DFT results

| compound | case | method | r(Sn–N_leaving) [Å] | unsigned wavenumber of the imaginary mode [cm^-1] |
|---|---|---|---|---|
| second transition state in the aqueous cleavage of the Sn-N bond of Sn(OH)3-NHSn(OH)3 (a cluster model of the oxidised surface of a nitride of Sn) by H2O2 (keeping its O-O bond) | 3 further explicit waters, etchant at 1 mol/L, a path on which the metal first binds the new group; at this point: Sn-N breaks and H transfer | B3LYP-D4/C-PCM | 3.083 | 71 |